{"compound": "In2GaAlN4", "space_group": "Cm", "method": "GFN1-xTB (tight binding)", "formation energy referenced to the Cm phases of Ga₃AlN₄ and In₃AlN₄ [meV atom⁻¹]": -34.45}